First-principles data

- IrAl (space group No. 221), randomly placed F atoms on Ir sites, 6.1 per 100 lattice sites, or 12% of the Ir sites: PBEsol (remark: many defects may have changed form on relaxing; not fully relaxed) minimum interatomic distance r<sub>min</sub> for F-F pairs 2.16 Å, minimum F–Ir nearest-neighbor distance 2.27 Å, minimum F–Al nearest-neighbor distance 1.85 Å, minimum interatomic distance r<sub>min</sub> for Ir-Ir pairs 2.80 Å, minimum Ir–Al nearest-neighbor distance 2.44 Å, minimum interatomic distance r<sub>min</sub> for Al-Al pairs 2.66 Å